Simulation summary

According to hybrid DFT (HSE06), monoclinic Sr3CuSb2O9 (space group C2/m) has a largest unsigned sphere-projected magnetic moment among copper sites of 0.78 μ_B.
At the hybrid DFT (HSE06) level, trigonal Cs2LiRuI6 (space group P-3m1) shows a largest unsigned sphere-projected magnetic moment among ruthenium sites of 0.88 μ_B.
At the hybrid DFT (HSE06) level, PbFePuO5 (space group C2/c) shows a largest unsigned sphere-projected magnetic moment among iron sites of 3.79 μ_B, a largest unsigned sphere-projected magnetic moment among plutonium sites of 2.88 μ_B and a largest unsigned sphere-projected magnetic moment among oxygen sites of 0.17 μ_B.
At the hybrid DFT (HSE06) level, monoclinic Co3Sn(PO4)4 (space group Pm) shows a largest unsigned sphere-projected magnetic moment among cobalt sites of 3.12 μ_B and a largest unsigned sphere-projected magnetic moment among oxygen sites of 0.15 μ_B.